Computed values

We ran DFT (r2SCAN) on W2RhIr5 (Amm2) and found that its single-crystal elastic constant C44 is 214 GPa, its single-crystal elastic constant C55 is 169 GPa and its single-crystal elastic constant C66 is 175 GPa.
We ran DFT (r2SCAN) on MgZnZrO4 (Imma) and found that its single-crystal elastic constant C11 is 226 GPa, its single-crystal elastic constant C12 is 80.9 GPa, its single-crystal elastic constant C13 is 113 GPa, its single-crystal elastic constant C22 is 336 GPa, its single-crystal elastic constant C23 is 117 GPa and its single-crystal elastic constant C33 is 210 GPa.